Task: estimate the r2SCAN result for CaPt2ZnAl (space group No. 119).
Answer: spectral reflectance R(λ) at 450 nm 51 %, spectral reflectance R(λ) at 550 nm 59 %, spectral reflectance R(λ) at 633 nm 63 % and spectral reflectance R(λ) at 650 nm 61 %

Q: What does r2SCAN give for Sr2ScPd4Sn3 (space group No. 115)?
A: The spectral reflectance R(λ) at 450 nm is 50 %, the spectral reflectance R(λ) at 550 nm is 48 %, the spectral reflectance R(λ) at 633 nm is 55 % and the spectral reflectance R(λ) at 650 nm is 55 %.

Task: estimate the r2SCAN result for HfMnPt2 (space group No. 123).
Answer: spectral reflectance R(λ) at 450 nm 51 %, spectral reflectance R(λ) at 550 nm 51 %, spectral reflectance R(λ) at 633 nm 54 % and spectral reflectance R(λ) at 650 nm 54 %

Q: What does r2SCAN give for Ca2CuZn (space group No. 123)?
A: The spectral reflectance R(λ) at 450 nm is 43 %, the spectral reflectance R(λ) at 550 nm is 44 %, the spectral reflectance R(λ) at 633 nm is 53 % and the spectral reflectance R(λ) at 650 nm is 56 %.